Compound; Functional; Remark; Result
oxygen adsorbed on Ir(111) strained by +1%; HSE06 (our DFT code); -; "O adsorption energy at 1/4 ML -1.25 eV; change in work function at 1/4 ML 0.57 eV"
P-on-Ge defect in atomic layer 2 (site 3, next to 2 Ge and 2 Si atoms) of the Si0.5Ge0.5/amorphous Ti0.50(Si,Ge)0.50 junction, wide sample 1; r2SCAN (VASP, relaxed); -; "segregation energy from the bulk -1.05 eV; shift of the electron barrier -0.154 eV; volume added by the dopant -2.20 Å³"
gallium dopant replacing silicon at site 4 of atomic plane 3 (coordinated by 4 Si) at the interface between silicon and amorphous Co0.50Si0.50, sample 3; r2SCAN (VASP, relaxed); -; "segregation energy from the bulk -0.354 eV; shift of the electron barrier 0.505 eV"
a Σ5(310) grain boundary in Cu with S in hole 1 and O in hole 3; LDA (Quantum ESPRESSO, on a learned potential's structure); -; "segregation energy per defect -1.28 eV; boundary energy -1.04 J/m²"
Si hop via Si1+–O–Si3+ at the (110) Si/SiO2 interface (model C, strain ε = -4.0%, across 29, θ_Si–O–Si = 144°); PET-MAD (a learned potential); -; "formation energy relative to the atom in crystalline Si 3.45 eV; migration barrier 1.02 eV"
a Σ11(113) grain boundary in Co with B in hole 1 and H in hole 2; PET-OMATPES (a learned potential); -; "segregation energy per defect -0.992 eV; boundary energy -2.53 J/m²; excess volume 0.403 Å"
Σ19(116) grain boundary in Mo with S at interstitial site 3; r2SCAN meta-GGA; -; "segregation energy per defect -3.08 eV; boundary energy 0.534 J/m²; excess volume 0.612 Å; specific resistance 1.173 fΩ m²"
Mo Σ5(310) GB + P_i (site 1) + Cl_Mo (loose site); PET-MAD (a learned potential); -; "segregation energy per defect -1.74 eV; boundary energy -1.90 J/m²; excess volume 1.82 Å"
O migration along the O-Si⁴⁺-O path in a-SiO2 (model A, site 124, Si-O-Si angles 156° and 129°); PET-MAD (a learned potential); -; "energy change in the hop -0.365 eV; migration barrier 1.29 eV"
a (11-21) grain boundary in Ru; LDA (SIESTA, on a learned potential's structure, single-ζ); -; specific resistance 0.4013 fΩ m²
O adsorbed on a W/Ru/W(110) sandwich structure strained by -1.3%; PET-MAD (a learned potential); -; "O adsorption energy at 1/4 ML -6.04 eV; O adsorption energy from 1/4 to 1/2 ML -5.06 eV; O adsorption energy from 1/2 to 1 ML -4.47 eV; upright O vibration at 1/4 ML 512 cm⁻¹"
one Si atom moving from O to O past Sn (in place of Si⁴⁺) at the interface between (110) silicon and SiO2 (model A, Si-O-Si angles of 143° and 150° around site 28) under a strain of -0.1%; PET-MAD (a learned potential); -; "formation energy relative to the atom in crystalline Si 1.51 eV; energy change in the hop 1.95 eV"
Σ5(310) tungsten grain boundary (2-fold cell) with chlorine segregated to interstitial site 1 and sulfur to the spacious substitutional site; LDA (CP2K, on a learned potential's structure); -; specific resistance 1.769 fΩ m²
H3Si–SiH2SiH3 bond insertion by BF; CCSD(T) at the basis limit; -; "insertion barrier 102.84 kJ/mol; reaction energy -136.24 kJ/mol; singlet-triplet gap of the attacker 352.78 kJ/mol"
arsenic dopant replacing silicon at site 3 of atomic plane 2 (coordinated by 4 Si) at the interface between silicon and amorphous Ni0.50Si0.50, sample 4; r2SCAN (VASP, relaxed); -; "segregation energy from the bulk -0.877 eV; shift of the electron barrier -0.449 eV; volume added by the dopant 2.65 Å³"
aluminum dopant replacing silicon at site 1 of atomic plane 4 (coordinated by 4 Si) at the interface between silicon and amorphous Mo0.33Si0.67, sample 1; r2SCAN meta-GGA; -; "volume added by the dopant 1.62 Å³; energy left once the dopant is taken out 2e-05 eV; volume change left once the dopant is taken out, in size 0.028 Å³"
W Σ3(111) GB with interstitial B at site 1; r2SCAN (our DFT code, on a learned potential's structure, coarse mesh); -; "segregation energy per defect -2.94 eV; boundary energy -0.0162 J/m²"
In for Si in plane 3 (site 1, with 4 Si as neighbours) at a contact of amorphous Ni0.50Si0.50 on Si, sample 3; r2SCAN (VASP, relaxed, spin orbit: False); -; "segregation energy from the bulk -0.00394 eV; shift of the electron barrier 0.0856 eV; volume added by the dopant 6.36 Å³"
C hopping along O-Si⁴⁺-O in amorphous SiO2, model A (around 79: Si-O-Si 137° and 138°); HSE06 (CP2K, on relaxed structures); -; "energy change in the hop 0.00689 eV; migration barrier 2.53 eV"
P-doped a-Ti0.33Si0.67/Si contact (sample 1, dopant on Si site 1 in the film, coordination 2 Ti + 3 Si); PET-MAD (a learned potential, unrelaxed); -; segregation energy from the bulk -0.708 eV
Sb for Si in the film (site 3, with 2 Ti and 4 Si as neighbours) at a contact of amorphous Ti0.33Si0.67 on Si, sample 3; PET-MAD (a learned potential, unrelaxed); -; segregation energy from the bulk 0.384 eV
oxygen on Re(0001); HSE06 (our DFT code); may be unconverged; change in work function at 1/4 ML 0.12 eV
Σ5(210) boundary in rhodium with S occupying interstice 1 and Si replacing the tightly packed host atom; PET-MAD (a learned potential, grain ang: 15, relaxed ang: 10); -; "segregation energy per defect -1.33 eV; boundary energy -1.25 J/m²; excess volume 1.56 Å"
oxygen on Hf(0001) at +2% strain; BEEF-vdW (Quantum ESPRESSO); -; "O adsorption energy at 1/4 ML -6.05 eV; change in work function at 1/4 ML -0.13 eV"